| compound | theory | interfacial work of separation [J m⁻²] | shortest nearest-neighbour distance across the interface [Å] | ΔΦ (Ir$_3$Si relative to Sc$_3$InN) [eV] |
|---|---|---|---|---|
| Ir$_3$Si(101) [I4/mcm]/Sc$_3$InN(111) [Pm$\bar{3}$m] | r2SCAN+rVV10 | 4.84 | 2.49 | 1.09 |